When a neutral Ti vacancy (site 1 of 5) in Ti5Pt4NiGe5 (Cm) (45-atom supercell, referenced to the pure elements) is calculated with r2SCAN, the energy of formation is 4.2 eV. We ran PBEsol on CoCu2 (P2/m) and found that its density of electronic states g(E) within roughly 0.2 eV on either side of the Fermi level is 0.818 states/eV per atom, its spin polarisation near the Fermi level is -59.87 % and its largest local magnetic moment (spin contribution) is 1.613 μB. We ran PBEsol on a (001) film of Ta5Mo2 (about 14 Å thick ({310} on the underlying cubic axes)) and found that its lattice constant a is 3.217 Å, its lattice constant b is 10.26 Å, its mean nearest-neighbour (NN) spacing is 2.692 Å and its distance between the outermost atomic planes is 12.97 Å. We ran rVV10 on a neutral Sb interstitial in Bi2InSb3Te9 (P3m1) (45-atom cell, from the pure elements) (remark: doubtful: a label or description may not fit the structure that was computed) and found that its energy of formation is 1.1 eV. We ran PET-OMat-S (machine-learned potential) on Pt incorporated on the Rh sublattice in YRh4Ge2 (P42/mnm) (site fraction 1/16) and found that its substitutional energy is -0.1 eV. When MgCd3S2Se2 (Cm) is calculated with PET-MAD-S 1.6 (machine-learned potential), the average volume per atom is 26 Å³ per atom. We ran r2SCAN on YLu3Si4 (Cm) and found that its average bond length from Y to its 7 closest atoms is 2.950 Å and its average bond length from Lu to its 7 closest atoms is 2.939 Å. We ran BEEF-vdW on Ta8CaPd7 (Amm2) (pair in the far arrangement) and found that its density of electronic states g(E) within roughly 0.4 eV on either side of the Fermi level is 0.828 states/eV per atom. When a (11-20) slab of Ti4C2AsP (P-6m2) (slab thickness = 7.8 Å) is calculated with r²SCAN+SOC, the workfunction is 4.2 eV. We ran PBEsol on La2Zn2CdGa2 (C2/m) and found that its K0 is 66 GPa. We ran r2SCAN on WInO4 (P21/c) and found that its heat of formation is -2.0 eV/atom. We ran PBEsol on a slab model of the (10-11) surface of Mg8Ag6Sn (about 13 Å thick, orientation given in the ordered crystal's axes, with zinc in place of the outermost silver) and found that its workfunction is 4.0 eV.